First-principles data

## tetragonal Ru<sub>2</sub>Ge<sub>3</sub>, W-for-Ru substitution (site 1 of 3), 1-in-16 replacement
HSE06 hybrid DFT results
remark: doubtful: the moment doesn't fit the electron count, so bands are partly filled on this k-mesh
calculated widest gap near the Fermi level: 0.404 eV
calculated gap between filled and empty levels: 0.000 eV
net spin moment of the cell: 1.75 μB
largest spin moment on one atom: 0.760 μB
measured: undoped Ru2Ge3 (tetragonal (high-temperature), P-4c2): band gap 0.34 eV (high-temperature phase, from resistivity, resistivity vs temperature)

## BiAgCuF<sub>8</sub> (space group No. 8)
optB88-vdW results
density of states within about 0.4 eV of the Fermi level: 0.453 states/eV per atom
largest spin moment on one atom: 0.000 μB

## GaPd<sub>6</sub>Ca<sub>2</sub> (space group No. 12), In-for-Pd substitution (11-fold site), 1-in-24 replacement
HSE06 hybrid DFT results
substitution energy: -0.3 eV

## GaSc<sub>4</sub>YN<sub>6</sub> (space group No. 10), C-for-N substitution (site 4 of 4), 1-in-12 replacement
r2SCAN meta-GGA results
substitution energy: 4.1 eV